First-principles data

Q: What does DFT (r2SCAN) give for (111) cleavage through a layer of substitutional Os on Cu sites in Cu in Fm-3m (Γ_Os = 4.52 nm⁻² (1 per 4 primitive 2D cells), cell charge q = 0, cleaved between atomic planes spaced by 2.06 Å) (remark: not checked against measurements)?
A: The change in work of separation per Os solute atom vs. the undoped crystal, without surface relaxation is 0.51 eV, the peak tensile stress in unrelaxed cleavage is 25.9 GPa and the relative change in cohesive strength (peak traction) vs. the pure crystal is 16.4 %.